r2SCAN gives hexagonal TiPtSi (P$\bar{6}$2m) an enthalpy of formation of -1.03 eV/atom.